erbium manganese silicide ErMn2Si2 (I4/mmm, No. 139) by r2SCAN meta-GGA => ΔHf -0.64 eV/atom